Computed values

[GW (G0W0 from PBE)] Nb₂S₅ [C2/c]: computed electronic band gap = 0.95 eV